Formula; Case; Method; Remark; Segregation energy from a substitutional site in bulk Al3Sc (negative if bound) (most stable site) [eV]
Al on a grain-boundary Sc site in L12 Al3Sc (Σ11 symmetric tilt, plane (113), axis [1-10]); one antisite atom per 1.11 nm²; GGA-PBEsol; not checked against measurements; -0.93